DFT results

We ran DFT (LDA) on As3Ga8P2Sb3 (#156) and found that its calculated band gap is 0.0 eV.